Simulation summary

Within r²SCAN+U, Ni₃Ti(PO₄)₄ (Pm, No. 6) is found to have a nearest-neighbour P–O distance of 1.50 Å, a nearest-neighbour Ni–O distance of 1.89 Å and a nearest-neighbour Ti–O distance of 1.89 Å.
Within r2SCAN meta-GGA, MnRh₈Pt₂ intermetallic (C2/m, No. 12) is found to have a shortest Rh–Rh distance of 2.65 Å, a nearest-neighbour Mn–Rh distance of 2.67 Å and a nearest-neighbour Rh–Pt distance of 2.69 Å.
Within r2SCAN meta-GGA, SrAg₅Ga₇ intermetallic (Imm2, No. 44) is found to have a shortest Ga–Ga distance of 2.62 Å, a nearest-neighbour Ag–Ga distance of 2.68 Å and a nearest-neighbour Sr–Ga distance of 3.28 Å.
La₃BC₂F₂ (Pnma, No. 62) was studied in r2SCAN meta-GGA, where its nearest-neighbour B–C distance equals 1.50 Å, its nearest-neighbour La–C distance equals 2.46 Å and its nearest-neighbour La–F distance equals 2.54 Å.
Within r²SCAN+U, CdNp4O12 (C2/m) is found to have a nearest-neighbour Np–O distance of 2.05 Å and a nearest-neighbour Cd–O distance of 2.26 Å.
Within r²SCAN+rVV10, CsSrBi (P4/nmm) is found to have a nearest-neighbour Sr–Bi distance of 3.38 Å and a nearest-neighbour Cs–Bi distance of 3.87 Å.
CaLa2Ni2 (Cmmm) was studied in r2SCAN meta-GGA, where its shortest Ni–Ni distance equals 2.67 Å, its nearest-neighbour La–Ni distance equals 2.92 Å and its nearest-neighbour Ca–Ni distance equals 3.32 Å.
Y₂ZnGa intermetallic (P4/mmm, No. 123) was studied in r2SCAN meta-GGA, where its nearest-neighbour Y–Zn distance equals 3.08 Å and its nearest-neighbour Y–Ga distance equals 3.09 Å.
Ni₂GeSe₃ (Cc, No. 9) was studied in r2SCAN meta-GGA, where its nearest-neighbour Ni–Se distance equals 2.29 Å and its nearest-neighbour Ge–Se distance equals 2.47 Å.
the silver copper sulfide Ag₅CuS₃ (C2/m, No. 12) was studied in r2SCAN meta-GGA, where its nearest-neighbour Cu–S distance equals 2.23 Å and its nearest-neighbour Ag–S distance equals 2.40 Å.
ScPd₉Zn₂ intermetallic (P4/mmm, No. 123) was studied in r2SCAN meta-GGA, where its nearest-neighbour Pd–Zn distance equals 2.71 Å, its shortest Pd–Pd distance equals 2.73 Å and its nearest-neighbour Sc–Pd distance equals 2.76 Å.
the strontium iridium germanide SrIr₂Ge₂ (I4/mmm, No. 139) was studied in r2SCAN meta-GGA, where its nearest-neighbour Ir–Ge distance equals 2.46 Å and its nearest-neighbour Sr–Ge distance equals 3.29 Å.
the yttrium iridium oxide YIr₂O₆ (P3̄1m, No. 162) was studied in r2SCAN meta-GGA, where its nearest-neighbour Ir–O distance equals 1.98 Å and its nearest-neighbour Y–O distance equals 2.29 Å.
Within r²SCAN+U, HgFePuO6 (P-31c) is found to have a nearest-neighbour Pu–O distance of 2.00 Å, a nearest-neighbour Fe–O distance of 2.02 Å and a nearest-neighbour Hg–O distance of 2.36 Å.
Within r2SCAN meta-GGA, the europium rhenium hydride EuReH₉ (P6₃/mmc, No. 194) is found to have a nearest-neighbour Re–H distance of 1.66 Å and a nearest-neighbour Eu–H distance of 2.57 Å.
LaZn₇Al₅ intermetallic (Imm2, No. 44) was studied in r2SCAN meta-GGA, where its shortest Zn–Zn distance equals 2.53 Å, its nearest-neighbour Zn–Al distance equals 2.60 Å, its shortest Al–Al distance equals 2.68 Å and its nearest-neighbour La–Zn distance equals 3.11 Å.
Within r2SCAN meta-GGA, Nb₂Rh₂GaBi intermetallic (I4̄2d, No. 122) is found to have a nearest-neighbour Nb–Rh distance of 2.55 Å, a nearest-neighbour Rh–Ga distance of 2.60 Å and a nearest-neighbour Rh–Bi distance of 2.70 Å.
Within r²SCAN+rVV10, the cesium strontium zinc sulfide Cs₂SrZn₂S₄ (C2/m, No. 12) is found to have a nearest-neighbour Zn–S distance of 2.27 Å, a nearest-neighbour Sr–S distance of 2.93 Å and a nearest-neighbour Cs–S distance of 3.48 Å.
Within r2SCAN meta-GGA, Mo₃Rh₂Ir₃ intermetallic (Immm, No. 71) is found to have a nearest-neighbour Mo–Rh distance of 2.70 Å, a nearest-neighbour Mo–Ir distance of 2.72 Å and a shortest Ir–Ir distance of 2.73 Å.
Within r2SCAN meta-GGA, Mg₅RhCu intermetallic (Cmcm, No. 63) is found to have a nearest-neighbour Mg–Cu distance of 2.66 Å and a nearest-neighbour Mg–Rh distance of 2.67 Å.
ScCo₄Zn₈ intermetallic (I4/mmm, No. 139) was studied in r2SCAN meta-GGA, where its shortest Co–Co distance equals 2.43 Å, its nearest-neighbour Co–Zn distance equals 2.47 Å and its nearest-neighbour Sc–Zn distance equals 2.86 Å.
Ca₆N₃ICl₂ (P3̄m1, No. 164) was studied in r2SCAN meta-GGA, where its nearest-neighbour Ca–N distance equals 2.46 Å, its nearest-neighbour Ca–Cl distance equals 2.96 Å and its nearest-neighbour Ca–I distance equals 3.26 Å.
Within r2SCAN meta-GGA, the barium zinc tin germanide Ba₂Zn₂SnGe (P6̄m2, No. 187) is found to have a nearest-neighbour Zn–Ge distance of 2.63 Å, a nearest-neighbour Zn–Sn distance of 2.63 Å and a nearest-neighbour Ba–Zn distance of 3.55 Å.
Within r2SCAN meta-GGA, TiNi₃ intermetallic (P6₃/mmc, No. 194) is found to have a shortest Ni–Ni distance of 2.45 Å and a nearest-neighbour Ti–Ni distance of 2.53 Å.